{"formula": "Mg2CdO3", "sg": "P42/mmc", "xc": "r2SCAN meta-GGA", "remark": "without LO-TO splitting", "ω_max(Γ) [cm⁻¹]": 688}
{"formula": "MgScCu2", "sg": "P63/mmc", "xc": "PET-OMAD-S (machine-learned potential)", "remark": "without LO-TO splitting", "ω_max(Γ) [cm⁻¹]": 303}